Simulation summary

Within r²SCAN, La2Sc4Sn3O2 in I4/mmm is found to have a reflectance (450 nm) of 37 %, a reflectance (550 nm) of 41 %, a reflectance (633 nm) of 43 % and a reflectance (650 nm) of 43 %.
C14H17NO in P-1 was studied in r2SCAN+rVV10, where its quadrupole coupling size (N) equals 4.98 MHz and its highest NQR line (N) equals 4.76 MHz.
Within r²SCAN, SrPd2InSi in P4/nmm is found to have an electrons per atom (filled shells, Pd 4d) of 9.4, a band centre from the Fermi level (filled shells, Pd 4d) of -3.53 eV, an electrons per atom (filled shells, In 5s) of 1.2, a band centre from the Fermi level (filled shells, In 5s) of -5.63 eV, an electrons per atom (filled shells, In 5p) of 2.2 and a band centre from the Fermi level (filled shells, In 5p) of -2.85 eV.
Within r²SCAN, Ta2Nb3Mo in Cmmm is found to have a states at Fermi level with spin-orbit coupling of 1.19 per eV per atom.
Cs3V2Cl9 in P6_3/mmc was studied in r2SCAN+U+rVV10, where its bulk over shear modulus equals 1.93, its longitudinal sound speed equals 2.86 km/s, its transverse sound speed equals 1.58 km/s, its mean sound speed equals 1.76 km/s, its Debye temperature equals 172 K and its minimum lattice thermal conductivity equals 0.36 W/(m K).
CaPuV2O8 in I-4m2 was studied in r²SCAN, where its electron density of states mass equals 6.6 m_e, its effective density of conduction states at 300 K equals 4.3e+20 per cm³, its distance to the next conduction band of its spin equals 0.03 eV, its distance to the conduction bottom of the other spin equals 0.92 eV, its hole mass equals 12 m_e and its hole density of states mass equals 11 m_e.
CuAsBrCl6 in P1 was studied in r2SCAN+rVV10, where its mean electron mass equals 8.70 m_e.
Li2Al2Te3Se in C2 was studied in r2SCAN+rVV10, where its electron density of states mass equals 0.38 m_e, its effective density of conduction states at 300 K equals 5.8e+18 per cm³, its distance to the next conduction band equals 0.56 eV, its hole mass equals 0.83 m_e, its hole density of states mass equals 1.5 m_e and its effective density of valence states at 300 K equals 4.6e+19 per cm³.